formula  space group  expt.  functional  result
Mo11Ta12CuO48  Cmmm  -  r2SCAN+U  density ρ 7.85 g/cc; E_hull (compound itself excluded from the hull) 40 meV per atom
Hg2CdZnS4  Pmm2  -  r2SCAN  density ρ 6.09 g/cc; E_hull (compound itself excluded from the hull) 33 meV per atom; energy of cohesion 2.45 eV/atom
wolframite-type manganese(II) molybdate  -  MnMoO4 (α, C2/m): density 4.05 g/cm³ (297 K, pycnometry)  r2SCAN+U  density ρ 5.20 g/cc; E_hull (compound itself excluded from the hull) -78 meV per atom
WCrO6  C2/m  -  r2SCAN+rVV10  density ρ 5.30 g/cc; E_hull (compound itself excluded from the hull) 74 meV per atom; energy of cohesion 5.60 eV/atom
AuPS  Pnma  -  r2SCAN  density ρ 6.37 g/cc; energy of cohesion 3.40 eV/atom; DOS(EF) 0.025 per eV per atom
SnMgCu2Te4  I-42m  -  r2SCAN+rVV10  density ρ 5.49 g/cc; E_hull (compound itself excluded from the hull) 28 meV per atom; energy of cohesion 3.30 eV/atom
Mg3CuYS5  C2/m  -  r2SCAN  density ρ 3.52 g/cc; E_hull (compound itself excluded from the hull) 43 meV per atom; energy of cohesion 4.40 eV/atom
SnGa4Se7  Pc  density 5.009 g/cm³ (monoclinic, single crystal, X-ray density)  r2SCAN+rVV10  density ρ 4.97 g/cc; E_hull (compound itself excluded from the hull) -4 meV per atom; energy of cohesion 3.52 eV/atom
Pt4Sc3YSb4  P-43m  -  r2SCAN+rVV10  density ρ 9.49 g/cc; E_hull (compound itself excluded from the hull) 10 meV per atom; energy of cohesion 5.68 eV/atom
Sc5O2  C2/c  -  r2SCAN  density ρ 3.64 g/cc; E_hull (compound itself excluded from the hull) 47 meV per atom; energy of cohesion 5.48 eV/atom; DOS(EF) 0.17 per eV per atom
SnPd6La  Fm-3m  -  LDA  density ρ 11.46 g/cc; DOS(EF) 0.22 per eV per atom
V12BeCa3O32  Cm  -  HSE06  density ρ 3.19 g/cc; E_hull (compound itself excluded from the hull) 36 meV per atom